Calculated properties

tetragonal HfTi2Li3 [P4/mmm, #123] was studied in N12-SX, where its net magnetization equals 0.36 μ_B/atom.

Within r²SCAN-L, tetragonal HfV2In4 [I4/mmm, #139] is found to have a DOS near EF (about ±0.4 eV) of 0.671 states/eV per atom.